First-principles data

HSE06 run on orthorhombic VLaBaO₄ (Cmcm, no. 63) finished: magnetic moment = 0.29 Bohr magnetons per atom
r²SCAN+rVV10 run on Rb2NaMnF6 (I4/mmm) finished: magnetic moment = 0.40 Bohr magnetons per atom
GGA-PBEsol run on TmVO4 (I41/amd), (100) surface, 3.5 Å film finished: magnetic moment = 0.33 Bohr magnetons per atom
GGA-PBEsol run on (100)-oriented tetragonal In₂Ni₉La surface (P4/mbm, no. 127), 8.2-Å-thick slab finished: magnetic moment = 0.20 Bohr magnetons per atom
N12 run on (001)-oriented monoclinic CrCoP₂ surface (P2₁/m, no. 11), 5.8-Å-thick slab finished: magnetic moment = 0.31 Bohr magnetons per atom
HSE06 run on rhombohedral PbNiF₆ (R3̄, no. 148) finished: magnetic moment = 0.25 Bohr magnetons per atom
v2-sregTM run on cubic NiGaV₆ (Pm3̄, no. 200) finished: magnetic moment = 0.27 Bohr magnetons per atom
r²SCAN run on (101)-oriented tetragonal Cr₂LaP₂ surface (I4/mmm, no. 139), 7.1-Å-thick slab finished: magnetic moment = 1.26 Bohr magnetons per atom